Within HSE06 on r²SCAN geometries, a Ga atom (bonded to 4 O at 1.80 to 1.92 Å) in a-InGaZnO4 (cooling rate 3 K/ps) (quenched structure 1, no defects) (remark: such values missed their lab check; a learned potential made the glass) is found to have a ⁷¹Ga quadrupolar coupling constant C_Q of 20.5 MHz.